Calculated properties

Ga2AlPAs2 (C2), +0.75% biaxial strain in the (001) plane
functional: HSE06@PBE
calculated smallest direct gap: 1.968 eV